| Formula | Space group | Method | Result |
|---|---|---|---|
| lithium copper aluminum telluride LiCuAl₂Te₄ | I-4 | strained cells' levels (r2SCAN, without spin-orbit coupling) | hole deformation potential Ξ_h 0.8 eV |
| iron aluminum carbide Fe₆Al₂C | P4/mmm | r²SCAN | plasma frequency anisotropy ω_p,mid/ω_p,max along the principal axes 1; solar absorptance of a flat surface 46 %; luminous transmittance in daylight (10 nm film) 25 %; −Re(ε)/Im(ε) at a wavelength of 633 nm 0.00; reflectance (633 nm) 52 %; difference in %R between polarizations (λ = 633 nm) 3 points |
| ordered Hg₀.₂Zn₀.₈S | R3m | r2SCAN+rVV10 | BTE-calculated LTC along the a axis at room temperature using r2SCAN 3.97 W/mK; component of the lattice thermal conductivity tensor along b at room temperature (DFT-r2SCAN, BTE) 3.97 W/mK; lattice thermal conductivity along the c axis at room temperature (BTE, r2SCAN) 0.86 W/mK; phonon mean free path at 50% cumulative lattice thermal conductivity at room temperature (BTE, r2SCAN) 15.1 nm; Tr(κ_L)/3 of the isotopically pure material at room temperature (BTE, r2SCAN functional) 3.07 W/mK; four-phonon scattering rate of heat-carrying phonons normalized to their total rate at room temperature (Boltzmann equation, r2SCAN functional) 23.9 % |
| hexagonal ZrP | P6₃/mmc | r²SCAN | shear modulus 86 GPa; elastic modulus (E) 215 GPa |